Compound; System; Functional; Remark; Combined formation (lowest) and long-range migration energy, E_f + Eb, in the +1 charge state [eV]
H interstitial in an amorphous In-Zn mixed oxide (In:Zn = 1:1 by moles of metal); 162-atom sample no. 4, Fermi level at the conduction band minimum, against ½H2; DD-PBE0; "a learned potential made the glass; the activation energy is too high, to judge by measurements; corrected for the glass's own relaxation"; 0.19